Calculated properties

formula, symmetry, method, result
tetragonal Hf₂GaBi₃, P4̄m2, DFT (r2SCAN), interband ε2 (3 eV) 22; interband ε2 (5 eV) 11
rhombohedral Pt₃Te₈, R3̄, r2SCAN+rVV10, plasma frequency 3.91 eV; rms Fermi velocity 5.42 ×10⁵ m/s; resistivity times mean free path 18.7 ×10⁻¹⁶ Ω m²; lowest plasma frequency 3.55 eV; highest plasma frequency 4.54 eV; resistivity times mean free path along best axis 14.0 ×10⁻¹⁶ Ω m²
CaSc2O4, Pnma, hybrid DFT (HSE06), computed least direct gap 5.22 eV; computed band gap with spin-orbit coupling 5.22 eV
tetragonal AgCuF₄, I4/mcm, r2SCAN+U, states at the Fermi level 0.62 per eV per atom